Simulation summary

Task: estimate the r²SCAN+rVV10 result for Na2AgCl3 (space group Immm).
Answer: average volume per atom 21.3 Å³ per atom

Q: What does PBEsol give for Lu4S3O4 (space group Amm2)?
A: The average volume per atom is 15.5 Å³ per atom.

Task: estimate the r2SCAN result for Ta2W2Mo (space group C2/m).
Answer: average volume per atom 16.5 Å³ per atom

Q: What does PBEsol give for NbRu2Mo5 (space group I4/mmm)?
A: The average volume per atom is 15.1 Å³ per atom.

Task: estimate the MACE-MPA-0 (machine-learned potential) result for MgPtPdGe (space group Pmmm).
Answer: average volume per atom 15.5 Å³ per atom

Q: What does CAM-B3LYP give for NaIn2SbTe2 (space group I-4m2)?
A: The average volume per atom is 37.2 Å³ per atom.

Q: What does r2SCAN give for Ta4W5 (space group P-3m1)?
A: The average volume per atom is 16.7 Å³ per atom.

Task: estimate the HSE06 result for MnGaSi (space group I4/mmm) ((001) in-plane biaxial strain of +1%).
Answer: average volume per atom 13.3 Å³ per atom